SiO2 in non-crystalline form, reaction Si-O + H2 → Si-H + H-O of one molecule with one Si-O bond, at one 1.62 Å bond picked for a low transition state, with the attacked Si bonded to 4 O, and the leaving O to 2 Si at an angle of 132° to the bond, in the product | r2SCAN+rVV10 (remark: a learned potential made the glass) | Bader charge of the attacked Si 3.13 e | Bader charge of the leaving O -1.46 e | Bader charge of the molecule's attacking H -0.65 e | Bader charge of the transferred H 0.66 e
hydrogenated amorphous silicon carbonitride (SiCN:H) with 39% H (modelled as Si36N22C28H54), reaction Si-C + H2 → Si-H + H-C of one molecule with one Si-C bond, at one 1.92 Å bond picked for a low transition state, with the attacked Si bonded to 2 N and 2 C, and the leaving C to 1 H and 3 Si at angles of 93°, 102° and 146° to the bond, at the transition state | r2SCAN+rVV10 (remark: the glass is a bond-switching model; other bonds change too) | Bader charge of the attacked Si 2.91 e | Bader charge of the leaving C -1.91 e | Bader charge of the molecule's attacking H -0.42 e | Bader charge of the transferred H 0.12 e
amorphous SiOCN network in which 11% of the atoms are hydrogen (simulation cell Si40O40N18C10H14), reaction Si-O + NH3 → Si-NH2 + H-O of one molecule with one Si-O bond, at one 1.65 Å bond picked for a low transition state and for a low product, with the attacked Si bonded to 2 O and 2 N, and the leaving O to 2 Si at an angle of 134° to the bond, at the transition state | r2SCAN+rVV10 (remark: the glass is a bond-switching model) | Bader charge of the attacked Si 3.13 e | Bader charge of the leaving O -1.55 e | Bader charge of the molecule's N -1.52 e | Bader charge of the transferred H 0.57 e
porous OSG (SiCOH) with CH3/Si = 2/3 (Si27C18O45H54 cell), reaction Si-CH3 + NH3 → Si-NH2 + CH4 of one molecule with one Si-CH3 bond, at one 1.84 Å bond picked as typical, with the attacked Si bonded to 3 O and 1 C, and the leaving C to 3 H and 1 Si at angles of 111°, 111° and 112° to the bond, before the molecule comes | r2SCAN+rVV10 (remark: the glass is a bond-switching model) | Bader charge of the attacked Si 3.17 e | Bader charge of the leaving C -0.77 e
amorphous fluorinated silicon oxide (SiOF) with 7 at.% fluorine (simulation cell Si36F8O68), reaction Si-F + HBr → Si-Br + HF of one molecule with one Si-F bond, at one 1.58 Å bond picked for a low transition state, with the attacked Si bonded to 1 F and 3 O, and the leaving F to 1 Si, with the molecule beside it, before it reacts | r2SCAN+rVV10 (remark: the glass is a bond-switching model) | Bader charge of the attacked Si 3.28 e | Bader charge of the leaving F -0.84 e | Bader charge of the molecule's Br -0.13 e | Bader charge of the transferred H 0.16 e
Si22C22O33H66 model of organosilicate glass (SiCOH) with a methyl-to-silicon ratio of 1, reaction Si-CH3 + HF → Si-F + CH4 of one molecule with one Si-CH3 bond, at one 1.84 Å bond picked as typical, with the attacked Si bonded to 3 O and 1 C, and the leaving C to 3 H and 1 Si at angles of 109°, 111° and 113° to the bond, at the transition state | r2SCAN+rVV10 (remark: the glass is a bond-switching model) | Bader charge of the attacked Si 3.19 e | Bader charge of the leaving C -0.73 e | Bader charge of the molecule's F -0.80 e | Bader charge of the transferred H 0.44 e
amorphous Si2N2O, reaction Si-O + NH3 → Si-NH2 + H-O of one molecule with one Si-O bond, at one 1.64 Å bond picked as typical, with the attacked Si bonded to 1 O and 3 N, and the leaving O to 2 Si at an angle of 114° to the bond, at the transition state | r2SCAN+rVV10 (remark: a learned potential made the glass; the attacked bond doesn't fully break) | Bader charge of the attacked Si 3.09 e | Bader charge of the leaving O -1.53 e | Bader charge of the molecule's N -1.56 e | Bader charge of the transferred H 0.66 e
amorphous hydrogenated silicon carbide (a-SiC:H) containing 42 at.% hydrogen (Si40C44H60 model), reaction Si-C + H2 → Si-H + H-C of one molecule with one Si-C bond, at one 1.89 Å bond picked as typical, with the attacked Si bonded to 4 C, and the leaving C to 2 H and 2 Si at angles of 105°, 107° and 115° to the bond, in the product | r2SCAN+rVV10 (remark: the glass is a bond-switching model) | Bader charge of the attacked Si 2.73 e | Bader charge of the leaving C -0.76 e | Bader charge of the molecule's attacking H -0.67 e | Bader charge of the transferred H 0.03 e
amorphous silicon oxycarbide with 9% C and no H (modelled as Si42C10O64), reaction Si-O + H2 → Si-H + H-O of one molecule with one Si-O bond, at one 1.68 Å bond picked for a low product, with the attacked Si bonded to 3 O and 1 C, and the leaving O to 2 Si at an angle of 125° to the bond, in the product | r2SCAN+rVV10 (remark: the glass is a bond-switching model) | Bader charge of the attacked Si 3.00 e | Bader charge of the leaving O -1.45 e | Bader charge of the molecule's attacking H -0.65 e | Bader charge of the transferred H 0.64 e
organosilica glass (SiCOH) with Si:CH3 = 3:1 (model composition Si30C10O55H30), reaction Si-CH3 + H2O → Si-OH + CH4 of one molecule with one Si-CH3 bond, at one 1.83 Å bond picked as typical, with the attacked Si bonded to O at 1.61, O at 1.63, O at 1.65 and C at 1.83 Å, and the leaving C to 3 H and 1 Si at angles of 110°, 111° and 112° to the bond, in the product | r2SCAN+rVV10 (remark: the glass is a bond-switching model) | Bader charge of the attacked Si 3.26 e | Bader charge of the molecule's O -1.44 e
Zn2SiO4 in non-crystalline form, reaction Si-O + H2O → Si-OH + H-O of one molecule with one Si-O bond, at one 1.6 Å bond picked for a low transition state, with the attacked Si bonded to 4 O, and the leaving O to 1 Si and 1 Zn at an angle of 109° to the bond, at the transition state | r2SCAN+rVV10 (remark: a learned potential made the glass; other bonds change too; the highest of 2 saddles) | Bader charge of the attacked Si 3.22 e | Bader charge of the leaving O -1.46 e | Bader charge of the molecule's O -1.29 e | Bader charge of the transferred H 0.68 e
amorphous organosilicate dielectric (SiCOH) with a CH2 bridge fraction of 0.25 (model composition Si32C16O48H32), reaction Si-O + HF → Si-F + H-O of one molecule with one Si-O bond, at one 1.63 Å bond picked as typical, with the attacked Si bonded to 4 O, and the leaving O to 2 Si at an angle of 128° to the bond, before the molecule comes | r2SCAN+rVV10 (remark: the glass is a bond-switching model) | Bader charge of the attacked Si 3.26 e | Bader charge of the leaving O -1.64 e
amorphous Al2SiO5, reaction Si-O + HF → Si-F + H-O of one molecule with one Si-O bond, at one 1.63 Å bond picked as typical, with the attacked Si bonded to 4 O, and the leaving O to 2 Si at an angle of 170° to the bond, with the molecule beside it, before it reacts | r2SCAN+rVV10 (remark: a learned potential made the glass; other bonds change too) | Bader charge of the attacked Si 3.25 e | Bader charge of the leaving O -1.61 e | Bader charge of the molecule's F -0.83 e | Bader charge of the transferred H 0.73 e